Simulation summary

A N substitutional on O (4-fold site) in potassium sodium tantalum oxide KNaTa<sub>2</sub>O<sub>6</sub> (space group P4/mmm, No. 123) (on 1 of 24 sublattice sites) was studied in r2SCAN, where its net spin moment of the cell equals 1 μB and its largest spin moment on one atom equals 0.594 μB.